Calculated properties

| crystal | symmetry | system | method | remark | result |
|---|---|---|---|---|---|
| (112)[1-10] symmetric tilt GB of C11b MoSi2 with an interstitial N solute | - | solute concentration at the boundary of 1 atom/0.82 nm² | GGA-PBEsol | not checked against measurements | segregation energy at the most stable site, relative to an interstitial site in bulk MoSi2 (negative = favourable) -1.23 eV |
| TaN (tantalum nitride) | P-6m2, No. 187 | random substitution of nitrogen by chlorine, concentration 6% on the nitrogen sublattice, 2.9 per 100 sites overall | GGA-PBEsol | - | shortest Cl–Cl distance 4.19 Å; shortest Cl–N distance 2.86 Å; shortest Cl–Ta distance 2.30 Å; shortest N–N distance 2.84 Å; shortest N–Ta distance 2.16 Å; shortest Ta–Ta distance 2.79 Å |
| NH-terminated TiN(111) (a full NH monolayer on the sites of the next N layer) | - | reaction N-H* + RuO4 → N* and (RuO4·H)*, 0.93 nm² periodic slab model | optB88-vdW//r2SCAN+rVV10 | r2SCAN+rVV10 missed its lab check on barriers | transition-state energy relative to the separated reactants -1.89 eV |
| non-crystalline InGaZnO4 | - | O atom (bonded to 1 In and 2 Ga at 1.81 to 2.09 Å), melt-quench model no. 5, without defects | LAK on r2SCAN geometries | such values missed their lab check; a learned potential made the glass | oxygen-17 quadrupolar coupling C_Q 5.04 MHz |
| diamond cubic silicon | - | point defect Ir_i, ground-state configuration in each charge state | DD-r2SCAN | - | relaxation volume for q = -1, EF at the VBM 8.2 Å3; defect relaxation volume in charge state -1 at EF = E_CBM 10.9 Å3; linear strain dependence of the formation energy under in-plane biaxial tension on (001), defect charge -1, Fermi level pinned at the valence band edge -64 meV/%; linear coefficient of E_f(ε) for uniaxial stress in the [110] direction, ε > 0 in tension, charge state -1, εF at the VBM -30 meV/% |
| dried non-crystalline SiO2 with strained, surface-exposed Si and free OH at an areal density of 1.4 nm⁻² | - | O atom (bonded to C and Hf, and to Si of the surface; O-C 1.44 Å, O-Hf 2.14 Å, O-surface Si 1.75 Å) of intact adsorbed Hf(OMe)4, at a coverage of 0.69/nm² | r2SCAN ΔSCF on r2SCAN+rVV10 geometries | not checked against measurements; one small patch, and a learned potential made the glass; the surface is metastable, as it has a lower form; at best metastable, as a reacted form is lower | O 1s BE shift (ref. O bound to C and Hf in Hf(OMe)4 vapor) 2.50 eV; initial-state part of the O 1s shift (relative to O bonded to C and Hf in gaseous Hf(OMe)4) 3.03 eV; final-state (screening) part of the O 1s shift (relative to O bonded to C and Hf in gaseous Hf(OMe)4) -0.53 eV |
| unmodified WO3(001) in the monoclinic phase | - | ordered monolayer of the thiol C11H22S (R-SH → RS* + H*, R = undec-10-enyl, H* on a surface anion) | optB88-vdW on rev-vdW-DF2 geometries | not checked against measurements; a small difference, which magnifies errors; at one density or more, protons moved, so the layer isn't quite the equation's product | differential reaction energy per molecule from 1.84 to 3.69 molecules/nm² (negative = favorable) -2.2 eV |
| a-Si:H (10% H, H12Si108 cell) | - | reaction Si-Si + HF → Si-F + H-Si of one molecule with one Si-Si bond, Si bonded to 4 Si is attacked and Si bonded to 4 Si leaves, its back bonds at 102°, 114° and 118° to the one 2.45 Å bond chosen for a low TS | rev-vdW-DF2 on r2SCAN+rVV10 geometries | barely checked against measurements; a learned potential made the glass; other bonds change too; some cells of the glass have a lower form; probably about 0.2 eV too low, to judge by coupled cluster on molecules; the highest of 4 saddles; a higher saddle may lie on the way | ΔE‡ (relative to the separated gas molecule and glass) 0.51 eV |
| CoAl (cobalt aluminide) | Pm-3m, No. 221 | self-supporting film (orientation (110), thickness 0.8 nm), 4 monolayers | RPBE on rescaled PBEsol geometries | this method missed its lab check on elements' work functions | work function Φ 4.72 eV |
| O-vacancy defect near the interface of an amorphous HfO2 film on amorphous SiO2 | - | 0.8 Å into the amorphous SiO2 from interface 1, total charge 0, reaction: the O vacancy + H2 → 2 H on its cations | r2SCAN + transition-state theory with a kT/h prefactor | one path at one site in one model; the bonds that change differ from those named; may include a change elsewhere in the stack; not checked against measurements | log10(k_forward [s⁻¹]), ZPE included, at 125 °C -21.9; log10(k_forward [s⁻¹]), ZPE included, at 400 °C -7.5; base-10 logarithm of the reverse rate constant (s⁻¹) including zero-point energy at 125 °C -9.2; base-10 logarithm of the reverse rate constant (s⁻¹) including zero-point energy at 400 °C 0.0 |
| ligand-dissociation step Ru(CH3C(O)CHC(CH2)O)* ⟶ Ru* + CH3C(O)CHC(CH2)O* at the Ru(10-15) surface | - | - | harmonic transition-state theory on RPBE//rev-vdW-DF2 | no saddle, and the path may rise further | log10(kf/s⁻¹) at 200 °C 3.5; log10(kf/s⁻¹) at 300 °C 5.2; log10(kf/s⁻¹) at 400 °C 6.4; log₁₀(k_−1/s⁻¹), reverse step, per site with θ = 1 for each reacting adsorbate, T = 300 °C 8.4 |
| wurtzite-type GaN with magnesium substituted on 8.33% and zirconium on 8.33% of the cation sites | - | fully relaxed, single Ga40Mg4Zr4N48 SQS | r²SCAN | not checked against measurements | thickness-extensional coupling factor squared, k_t² 3.8 % |
| gas-phase dissociative electron attachment e⁻ + ZrCpBr → ZrCp⁻ + Br | - | - | CCSD(T)//ωB97X-D3(BJ) | not checked against measurements | thermodynamic threshold energy at 0 K 4.15 eV |
| tetragonal HfO2:Si (P42/nmc, Si at 6.25% of cations) | - | on a (111) polar-phase template at -2% epitaxial strain, in its own energetically favored orientation, one Hf30Si2O64 quasirandom configuration | r²SCAN | the same calculation in r2SCAN+rVV10 missed its lab check; the tetragonal cell is distorted, and is tetragonal only on average | energy referenced to the polar Pca21 film -59.7 meV per formula unit |
| bare Si0.5Ge0.5(100) in the p(2×2) buckled-dimer reconstruction | - | C atom (in C2H6Al; bonded to 3 H and Al) of reacted AlMe3 (split into C2H6Al (on Ge and Si) and CH3 (on Si)), at a coverage of 0.82/nm² | HSE06 ΔSCF on r2SCAN+rVV10 geometries | its lab check passed, but had no case like this; one random arrangement of the alloy; other products may be lower | C 1s core ionization energy (relative to the vacuum level of the surface with no adsorbate, calibrated using one experimental peak) 288.77 eV |
| amorphous phase of In-Ga-Zn-O with 3:1:2 cation stoichiometry | - | Ga atom (bonded to 4 O; 3.82 Å from the defect) at an O vacancy (charge 0; the missing O was bonded to 1 In and 3 Zn; nearest metals In at 1.7 Å, Zn at 2.0 Å, Zn at 2.3 Å, Zn at 2.5 Å and Zn at 3.4 Å) | r²SCAN | such values missed their lab check; a learned potential made the glass; it may ionize in a larger cell | NQCC C_Q for Ga-71 15.4 MHz; asymmetry parameter η of the electric field gradient tensor 0.42 |